Computed values

r2SCAN+rVV10 predicts that TlAgTe(001) covered by Au(111) (remark: this method failed a lab check: work of separation) has a work of interfacial separation of 1.14 J m-2.
r2SCAN+rVV10 predicts that Cu2ZnSnS4(001) covered by SrWO4(001), lattice match 2 has a work of interfacial separation of 0.738 J m-2, a shortest interfacial contact distance of 2.07 Å and a dipole-induced potential shift at the interface of -0.751 eV.
r2SCAN+rVV10 gives MoP2(010) covered by Hf2Ge(101) a work of interfacial separation of 2.53 J m-2, a shortest interfacial contact distance of 2.39 Å and a ΔΦ (film relative to the substrate) of -1.36 eV.
r2SCAN+rVV10 gives Bi2GeO5(110) covered by Pt(100) (remark: this method failed a lab check: work of separation) a work of interfacial separation of 1.32 J m-2.
r2SCAN+rVV10 predicts that Sr3V2O8(0001) covered by tetragonal BaTiO3(100) has a work of interfacial separation of 1.20 J m-2, a shortest interfacial contact distance of 1.97 Å and a dipole-induced potential shift at the interface of 2.60 eV.
r2SCAN+rVV10 gives Sb2Te2Se(0001) covered by As2Te3(001) a work of interfacial separation of 0.299 J m-2, a shortest interfacial contact distance of 3.36 Å and a dipole-induced potential shift at the interface of 0.178 eV.
r2SCAN+rVV10 predicts that MgGeN2(100) covered by monoclinic HfO2(10-1) has a work of interfacial separation of 2.22 J m-2, a shortest interfacial contact distance of 1.82 Å and a dipole-induced potential shift at the interface of 0.342 eV.
r2SCAN+rVV10 predicts that K2S3(100) covered by Au(110), lattice match 2 (remark: this method failed a lab check: work of separation) has a work of interfacial separation of 0.888 J m-2.